compound	symmetry	system	functional	result
SmPt3Ge	P4mm	(001) surface	DFT-r2SCAN	E_surf 1.21 J/m2
Ag2SnTe2S	Cmc21, No. 36	-	r2SCAN+rVV10, averaged at 300 K	direction-averaged hole mass 1.10 mₑ
Li4NiFeSc4O10	C2/c, No. 15	neutral Ni monovacancy, Ni-rich growth conditions	r2SCAN+U	energy of formation 0.49 eV
CmC2	Cmcm, No. 63	-	DFT-r2SCAN	K_0 157 GPa
CuGa2Al5	Cmcm	-	DFT-r2SCAN	average volume per atom 16.3 Å3/atom
AuZn16Sn8Si8P31	P1, No. 1	-	DFT-r2SCAN	computed band gap with SOC 0.65 eV
Mg5Mo6O15	I-4m2	(112) surface	DFT-r2SCAN	E_surf 0.95 J/m2
Ni6IrCu	P4/nmm	-	DFT-r2SCAN	K_0 225 GPa
LiTiO(AsO4)	Pnma, No. 62	-	DFT-r2SCAN	modulus of rigidity (G) 54 GPa; elastic modulus 138 GPa
NiCu4Zn	C2, No. 5	-	DFT-r2SCAN	modulus of rigidity (G) 60 GPa; elastic modulus 160 GPa
BaCd18Zn17Se36	I-42m, No. 121	-	r2SCANh	calculated density 5.41 g/cm³; energy above the convex hull of competing phases 33 meV atom⁻¹
La4YON4	Cm, No. 8	(31-2)-oriented surface	r2SCAN+rVV10	E_surf 1.02 J/m2